DFT results

At the PBEsol level, the band of the bend of OH bonded to Si (mixed with the torsion of OH bonded to Si; the lower in wavenumber of 2 such; one mode per cell) at the reacting site after the step O-HfI3* + NH3 → O-HfI2(NH2)* + HI (earlier: HfI4 binds at O-H and loses I as HI) on α-cristobalite SiO2(101) with a single-silanol density of 4.9 nm⁻² (1.6 nm² cell) (remark: not checked against measurements; another conformer than in r2SCAN+rVV10; the product may have lower forms; rough, from few k-points) shows an infrared intensity per cell, sum of the two in-plane polarizations of 8.6 km/mol.